Computed values

DFT (r2SCAN) predicts that an O atom (bonded to 1 In, 1 Ga and 1 Zn; 2.84 Å from the defect) at an O vacancy holding one H (charge +1; as H on metal; the missing O was bonded to 3 In and 1 Ga; nearest metals Ga at 1.9 Å, In at 2.5 Å, In at 2.5 Å, In at 2.6 Å and Ga at 3.3 Å) in a-InGaZnO$_{4}$ at a low density of 5.53 g/cm³ (remark: such values missed their lab check; a learned potential made the glass) has a ¹⁷O NMR quadrupolar coupling parameter C_Q of 5.15 MHz and an asymmetry η$_{Q}$ of the quadrupole coupling tensor of 0.72.